1. RaSnO$_3$ [Pm$\bar{3}$m, #221]: OFR2 volume 14.5 Å³ per atom
2. MgSeS [Cm, #8]: DFT (PBEsol) (remark: doubtful: it relaxed to a cell whose proportions differ from the given one's by over 8%) highest zone-centre vibration of the computed cell 391.9 cm⁻¹, energy of mixing from MgSe2 and MgS2 in the R-3m structure 18.35 meV/atom
3. ordered Sc$_{0.8}$In$_{0.2}$N [Immm, #71]: DFT (PBEsol) electron effective mass 0.29 electron masses
4. CaLuNi$_2$As$_2$ [P$\bar{3}$m1, #164]: PET-OMat-S (machine-learned potential) elastic constant C44 39.35 GPa, Poisson's ratio (Hill average) 0.293, longitudinal speed of sound in a polycrystal 4.463 km/s, transverse speed of sound in a polycrystal 2.415 km/s, elastic Debye temperature 303.2 K
5. GePb2Te3 [P-3m1]: DFT (r2SCAN) volume 32.0 Å³ per atom
6. kesterite-type CZTSe, uniaxial [001] strain of -3%, laterally clamped: HLE16 computed band gap 0.61 eV; vs experimental value: unstrained Cu2ZnSnSe4 (I-4): band gap = 1.05 eV (single crystal, electrolyte electroreflectance)
7. CaAuAs [P$\bar{6}$m2, #187]: r²SCAN+D3(BJ)-ATM+SOC volume 22.2 Å³ per atom
8. Cd$_6$SnO$_8$ [Fm$\bar{3}$m, #225]: DFT (r2SCAN) volume 13.7 Å³ per atom
9. CaYC$_4$ [Cmmm, #65], +1% [001] uniaxial strain: DFT (r2SCAN) lattice constant a 5.274 Å, lattice constant b 6.257 Å, lattice constant c 5.334 Å, density 3.341 g/cm³, mean distance to the nearest neighbour 1.679 Å, shortest distance from Y to its first shell of neighbours 2.488 Å
10. iron monoboride [Cmcm, #63]: r²SCAN+rVV10 magnetic moment 0.95 μB per atom; vs experimental value: FeB (Pnma): saturation moment per atom = 0.56 μB (extrapolated to 0 K)
11. TiMo$_3$S$_4$Te$_4$ [P3m1, #156], +1% [11$\bar{2}$0] uniaxial strain: r²SCAN+D3(BJ) volume 21.9 Å³ per atom
12. Ni$_2$GaZn [P6$_3$/mmc, #194]: AM05 density of states within about 0.2 eV of the Fermi level 0.539 states/eV per atom
13. SrCaSb [I4/mmm, #139]: DFT (PBEsol) volume 33.4 Å³ per atom
14. Sn3Ge5 [Cm]: PET-MAD-S 1.6 (machine-learned potential) energy of mixing from Ge and Sn in the P63/mmc structure 35.59 meV/atom
15. shandite-type Ni$_3$In$_2$Se$_2$, -1.5% biaxial strain parallel to (11$\bar{2}$0): PET-OMAD-S (machine-learned potential) (remark: without LO-TO splitting) highest zone-center phonon 340 cm⁻¹
16. Zr$_3$CuAu$_2$Ga$_3$Sn$_3$ [P$\bar{1}$, #2], ε$_{biax}$ = -3% in the (010) plane, all other strains zero: HISS density of states within about 0.4 eV of the Fermi level 0.281 states/eV per atom, energy relative to the unstrained cell 31.06 meV/atom, mean in-plane stress, positive in tension -9.626 GPa
17. HfSSe [P3m1]: r²SCANh computed smallest direct gap 1.930 eV
18. Cu3AsSe3S [R3m], at 1 GPa: PET-MAD-S 1.6 (machine-learned potential) volume 20.3 Å³ per atom
19. Ca3As2P [P-62m], +0.75% uniaxial strain along [0001]: hybrid DFT (HSE06) computed band gap 0.47 eV
20. BaTiN2 [P4/nmm]: DFT (PBEsol) elastic constant C13 65.32 GPa, elastic constant C33 138.1 GPa, elastic constant C44 35.08 GPa, Poisson's ratio (Hill average) 0.313, longitudinal speed of sound in a polycrystal 5.601 km/s, transverse speed of sound in a polycrystal 2.924 km/s
21. Sc$_3$GaAl$_2$N$_6$ [P3m1, #156]: DFT (PBEsol) bulk modulus 165 GPa
22. NaSr$_2$TlCl$_6$ [R3, #146]: PET-OMAD-S (machine-learned potential) elastic constant C44 9.25 GPa, Poisson's ratio (Hill average) 0.367, longitudinal speed of sound in a polycrystal 3.085 km/s, transverse speed of sound in a polycrystal 1.412 km/s, elastic Debye temperature 151.2 K
23. Cs$_4$HCl$_2$Br [P2/m, #10]: DFT (PBEsol) shear modulus (Hill average) 6.20 GPa, Young's modulus (Hill average) 15.98 GPa, Poisson's ratio (Hill average) 0.289, longitudinal speed of sound in a polycrystal 2.450 km/s, transverse speed of sound in a polycrystal 1.336 km/s
24. La3CuSnSe7 [P63]: DFT (PBEsol) (remark: doubtful) mean electronic relative permittivity 9.787, long-wavelength refractive index (mean over directions) 3.128